Compound	System	Method	Remark	Result
gas-phase reaction HfI4 + SiCl(OSiH3)3 → HfClI3 + SiI(OSiH3)3	second reactant: a molecular model of a chloride; surface modeled: silica	r2SCAN-D4//ωB97X-D3(BJ)	not checked against measurements; another of the model's groups binds in the highest saddle, which may lie too low	activation enthalpy at 298 K (from separated reactants, singlet path) 75.0 kJ/mol
P at the Σ9 symmetric tilt grain boundary with [1-10] tilt axis and (221) habit plane in fcc Ir	on an Ir site at a distance of 3.2 Å from the grain boundary plane, 1 solute atom per 0.89 nm² of boundary	DFT (r2SCAN)	this method missed its lab check	segregation energy from a substitutional site in bulk Ir (negative if bound) -0.59 eV